Simulation summary

When EtOH adsorbed on α-cristobalite SiO2(101) with 4.9 F per nm² (not dissociated, surface concentration 0.61E14 cm-2) is calculated with r²SCAN+rVV10, the shortest hydrogen bond (O-H···O, from the adsorbate's H to the acceptor) is 2.29 Å and the largest change in C-O bond length on adsorption is 0.010 Å.